DFT results

Q: What does LAK + Boltzmann transport with a constant relaxation time give for orthorhombic ScRuSi (r²SCAN meta-GGA geometry, axes labelled c, a, b from longest to shortest) (remark: the same calculation in r2SCAN missed its lab check on Hall coefficients for a constant mean free path; so anisotropic that a polycrystal's value can lie far from the mean)?
A: The ordinary RH (B ∥ a, B → 0, 295 K) is 1.05 ×10⁻¹⁰ m³/C, the ordinary Hall effect (OHE) coefficient in a weak b-axis magnetic field at 295 K (negative for electrons) is 1.97 ×10⁻¹⁰ m³/C, the low-field ordinary Hall coefficient RH at 295 K for B ∥ c is 3.57 ×10⁻¹⁰ m³/C and the directional mean of the ordinary Hall coefficient for ωcτ ≪ 1 at 295 K (RH < 0 for electrons) is 2.20 ×10⁻¹⁰ m³/C.

Task: estimate the r2SCAN + Boltzmann transport with a constant mean free path result for tetragonal CoBe12 (space group I4/mmm, No. 139) (relaxed using the r2SCAN functional) (remark: this method missed its lab check).
Answer: ordinary RH (B ∥ a, B → 0, 295 K) 5.02 ×10⁻¹⁰ m³/C, low-field ordinary Hall coefficient RH at 295 K for B ∥ c -4.37 ×10⁻¹⁰ m³/C and directional mean of the ordinary Hall coefficient for ωcτ ≪ 1 at 295 K (RH < 0 for electrons) 1.89 ×10⁻¹⁰ m³/C

Task: estimate the r2SCAN with spin–orbit coupling + Boltzmann transport with a constant relaxation time result for orthorhombic TaNiGe (space group Pnma, No. 62) (r²SCAN meta-GGA geometry, axes labelled c, a, b from longest to shortest) (remark: the same calculation in r2SCAN missed its lab check on Hall coefficients for a constant mean free path; a component's sign depends on the scattering that is assumed).
Answer: ordinary RH (B ∥ a, B → 0, 295 K) 3.11 ×10⁻¹⁰ m³/C, ordinary Hall effect (OHE) coefficient in a weak b-axis magnetic field at 295 K (negative for electrons) 1.97 ×10⁻¹⁰ m³/C, low-field ordinary Hall coefficient RH at 295 K for B ∥ c -1.37 ×10⁻¹⁰ m³/C and directional mean of the ordinary Hall coefficient for ωcτ ≪ 1 at 295 K (RH < 0 for electrons) 1.24 ×10⁻¹⁰ m³/C

Task: estimate the r2SCAN + Boltzmann transport with a constant mean free path result for L12 VRh3 (relaxed using the r2SCAN functional) (remark: this method missed its lab check; the bands' parts of the mean Hall coefficient nearly cancel, so unequal scattering could change even its sign).
Answer: ordinary Hall coefficient for ωcτ ≪ 1 at 295 K (RH < 0 for electrons) 0.680 ×10⁻¹⁰ m³/C

Q: What does LAK + Boltzmann transport with a constant relaxation time give for tetragonal Ir3Si (space group I4/mcm, No. 140) (relaxed using the r2SCAN functional) (remark: the same calculation in r2SCAN missed its lab check on Hall coefficients for a constant mean free path; the mean Hall coefficient's sign depends on the scattering that is assumed)?
A: The ordinary RH (B ∥ a, B → 0, 295 K) is 0.149 ×10⁻¹⁰ m³/C, the low-field ordinary Hall coefficient RH at 295 K for B ∥ c is 0.224 ×10⁻¹⁰ m³/C and the directional mean of the ordinary Hall coefficient for ωcτ ≪ 1 at 295 K (RH < 0 for electrons) is 0.174 ×10⁻¹⁰ m³/C.

Q: What does HSE06 + Boltzmann transport with a constant relaxation time give for hexagonal Y5Si3H (space group P63/mcm, No. 193) (relaxed using the r2SCAN functional) (remark: the same calculation in r2SCAN missed its lab check on Hall coefficients for a constant mean free path; a lower, magnetic state may exist; the mean Hall coefficient's sign depends on the scattering that is assumed; so anisotropic that a polycrystal's value can lie far from the mean)?
A: The ordinary RH (B ∥ a, B → 0, 295 K) is -16.8 ×10⁻¹⁰ m³/C, the low-field ordinary Hall coefficient RH at 295 K for B ∥ c is 16.9 ×10⁻¹⁰ m³/C and the directional mean of the ordinary Hall coefficient for ωcτ ≪ 1 at 295 K (RH < 0 for electrons) is -5.53 ×10⁻¹⁰ m³/C.

Task: estimate the PBEsol + Boltzmann transport with a constant relaxation time result for trigonal Ag3O (space group P-31m, No. 162) (relaxed using the r2SCAN functional) (remark: the same calculation in r2SCAN missed its lab check on Hall coefficients for a constant mean free path; it has a gap, or nearly one, in some functional, so may be no metal; a component's sign depends on the scattering that is assumed).
Answer: ordinary RH (B ∥ a, B → 0, 295 K) -23.2 ×10⁻¹⁰ m³/C, low-field ordinary Hall coefficient RH at 295 K for B ∥ c -5.42 ×10⁻¹⁰ m³/C and directional mean of the ordinary Hall coefficient for ωcτ ≪ 1 at 295 K (RH < 0 for electrons) -17.3 ×10⁻¹⁰ m³/C

Task: estimate the r2SCAN + Boltzmann transport with a constant relaxation time result for hexagonal Hf3Cu4Si2 (space group P-62m, No. 189) (relaxed using the r2SCAN functional) (remark: this method missed its lab check on Hall coefficients for a constant mean free path; the mean Hall coefficient's sign depends on the scattering that is assumed).
Answer: ordinary RH (B ∥ a, B → 0, 295 K) -2.39 ×10⁻¹⁰ m³/C, low-field ordinary Hall coefficient RH at 295 K for B ∥ c 5.67 ×10⁻¹⁰ m³/C and directional mean of the ordinary Hall coefficient for ωcτ ≪ 1 at 295 K (RH < 0 for electrons) 0.299 ×10⁻¹⁰ m³/C

Task: estimate the HSE06 + Boltzmann transport with a constant mean free path result for rhombohedral NiTe (space group R-3m, No. 166) (relaxed using the r2SCAN functional) (remark: the same calculation in r2SCAN missed its lab check; without dispersion, so weakly bound layers or chains may lie too far apart).
Answer: ordinary RH (B ∥ a, B → 0, 295 K) 1.56 ×10⁻¹⁰ m³/C, low-field ordinary Hall coefficient RH at 295 K for B ∥ c 2.45 ×10⁻¹⁰ m³/C and directional mean of the ordinary Hall coefficient for ωcτ ≪ 1 at 295 K (RH < 0 for electrons) 1.85 ×10⁻¹⁰ m³/C

Q: What does HSE06 + Boltzmann transport with a constant relaxation time give for tetragonal Sr4In2N (space group I41/amd, No. 141) (relaxed using the r2SCAN functional) (remark: the same calculation in r2SCAN missed its lab check on Hall coefficients for a constant mean free path; so anisotropic that a polycrystal's value can lie far from the mean)?
A: The ordinary RH (B ∥ a, B → 0, 295 K) is 22.1 ×10⁻¹⁰ m³/C, the low-field ordinary Hall coefficient RH at 295 K for B ∥ c is 5.76 ×10⁻¹⁰ m³/C and the directional mean of the ordinary Hall coefficient for ωcτ ≪ 1 at 295 K (RH < 0 for electrons) is 16.6 ×10⁻¹⁰ m³/C.

Task: estimate the PBEsol + Boltzmann transport with a constant mean free path result for MgAlSi (space group Pnma) (r2SCAN structure, axes b < a < c) (remark: the same calculation in r2SCAN missed its lab check; a component's sign depends on the scattering that is assumed; so anisotropic that a polycrystal's value can lie far from the mean).
Answer: ordinary RH (B ∥ a, B → 0, 295 K) -0.710 ×10⁻¹⁰ m³/C, ordinary Hall effect (OHE) coefficient in a weak b-axis magnetic field at 295 K (negative for electrons) -1.56 ×10⁻¹⁰ m³/C, low-field ordinary Hall coefficient RH at 295 K for B ∥ c -1.59 ×10⁻¹⁰ m³/C and directional mean of the ordinary Hall coefficient for ωcτ ≪ 1 at 295 K (RH < 0 for electrons) -1.29 ×10⁻¹⁰ m³/C

Task: estimate the r2SCAN with spin–orbit coupling + Boltzmann transport with a constant relaxation time result for orthorhombic NbPtGe (space group Pnma, No. 62) (r²SCAN meta-GGA geometry, axes labelled c, a, b from longest to shortest) (remark: the same calculation in r2SCAN missed its lab check on Hall coefficients for a constant mean free path).
Answer: ordinary RH (B ∥ a, B → 0, 295 K) -0.444 ×10⁻¹⁰ m³/C, ordinary Hall effect (OHE) coefficient in a weak b-axis magnetic field at 295 K (negative for electrons) -5.23 ×10⁻¹⁰ m³/C, low-field ordinary Hall coefficient RH at 295 K for B ∥ c 3.16 ×10⁻¹⁰ m³/C and directional mean of the ordinary Hall coefficient for ωcτ ≪ 1 at 295 K (RH < 0 for electrons) -0.838 ×10⁻¹⁰ m³/C